{"compound": "CsSbF₄ (cesium tetrafluoroantimonate)", "space_group": "C2", "system": "(100) facet, film 3.8 angstroms in thickness", "method": "HSE03", "electron affinity [eV]": 2.1}
{"compound": "diamond cubic elemental silicon", "space_group": "Fd3̄m", "system": "(311) facet, H-passivated thin film, t = 16.4 Å", "method": "hybrid DFT (HSE06)", "electron affinity [eV]": 3.7}
{"compound": "La₃NPBi", "space_group": "P2₁/m", "system": "(010) facet, film 4.3 angstroms in thickness", "method": "r2SCAN+SOC", "electron affinity [eV]": 2.5}
{"compound": "InSiTe₃", "system": "neutral vacant Te site in a sheet, cell size N_atoms = 30", "method": "DFT (LDA)", "remark": "doubtful", "electron affinity [eV]": 4.7}
{"compound": "Cs2NiPo2", "space_group": "Immm", "system": "(010) surface, 8.4 Å film", "method": "HSE12", "electron affinity [eV]": 2.4}
{"compound": "Hg₃Zn₂SeTe₄", "space_group": "Imm2", "system": "(010) facet, film 6.6 angstroms in thickness", "method": "HISS", "electron affinity [eV]": 3.8}
{"compound": "Pb₄CdS₃Se₂", "space_group": "R3m", "system": "(112̄0) facet, film 6.2 angstroms in thickness", "method": "DFT (r2SCAN)", "remark": "doubtful: the cell's symmetry or starting geometry may have kept it from a lower structure", "electron affinity [eV]": 4.0}
{"compound": "Ag₂CdSiTe₄", "space_group": "I4̄2m", "system": "(100) facet, film 15.7 angstroms in thickness", "method": "hybrid DFT (HSE06)", "electron affinity [eV]": 4.4}
{"compound": "Ca4GeS5", "space_group": "I4", "system": "(100) surface, 8.9 Å film", "method": "DFT-PBEsol", "electron affinity [eV]": 2.2}
{"compound": "Ga₂AlAs₃", "space_group": "Cc", "system": "(010) facet, film 10.4 angstroms in thickness", "method": "DFT-PBEsol", "electron affinity [eV]": 3.9}
{"compound": "ZrO2", "system": "(001) film, about 8 Å thick, with Se for the outermost O", "method": "SCAN", "electron affinity [eV]": 5.1}
{"compound": "beta-sodium azide", "system": "(101̄0) facet, film 5.3 angstroms in thickness", "method": "DFT-PBEsol", "electron affinity [eV]": 2.2}
{"compound": "ZrBrCl", "space_group": "P2₁/m", "system": "2D slab, 2-layer", "method": "DFT (LDA)", "electron affinity [eV]": 4.2}
{"compound": "ordered Ga₀.₄Al₀.₆As", "space_group": "Cm", "system": "(010) facet, film 6.0 angstroms in thickness", "method": "r2SCAN+D3(BJ)", "electron affinity [eV]": 4.9}
{"compound": "Pb₂HgO₂Cl₂", "space_group": "C2/m", "system": "2D slab, number of layers: 1", "method": "hybrid DFT (HSE06)", "electron affinity [eV]": 2.6}
{"compound": "KCO₂H", "space_group": "Cmcm", "system": "(100) facet, film 11.7 angstroms in thickness", "method": "HISS", "electron affinity [eV]": 1.7}
{"compound": "ZrI₂ (zirconium(II) iodide)", "system": "neutral vacant I site (site 2 of 2) in a sheet, cell size N_atoms = 36", "method": "hybrid DFT (HSE06)", "remark": "doubtful", "electron affinity [eV]": 3.5}
{"compound": "Ba₄P₂O", "space_group": "Cmce", "system": "(110) facet, film 16.2 angstroms in thickness", "method": "DFT (r2SCAN)", "electron affinity [eV]": 1.3}
{"compound": "ZrS₂ (zirconium disulphide)", "system": "vanadium dopant on a Zr site in a sheet, 11.1% V substitution", "method": "HISS", "remark": "doubtful", "electron affinity [eV]": 5.4}
{"compound": "SnGe₄S₂Te₃", "space_group": "R3m", "system": "(112̄0) facet, film 8.1 angstroms in thickness", "method": "DFT-PBEsol", "electron affinity [eV]": 4.1}
{"compound": "TlAlPo₂", "space_group": "I4/mcm", "system": "(101) facet, film 10.7 angstroms in thickness", "method": "sX-LDA", "electron affinity [eV]": 3.8}
{"compound": "MgPb₃S₃Se", "space_group": "Cm", "system": "(010) facet, film 6.1 angstroms in thickness", "method": "hybrid DFT (HSE06)", "electron affinity [eV]": 3.8}
{"compound": "Ba₂V₂O₇ (barium divanadate)", "space_group": "C2/m", "system": "(110) facet, film 18.5 angstroms in thickness", "method": "HSE12s", "electron affinity [eV]": 1.6}
{"compound": "GaAl4N5", "space_group": "I-4", "system": "(100) surface, 3.5 Å film", "method": "DFT-PBEsol", "electron affinity [eV]": 5.0}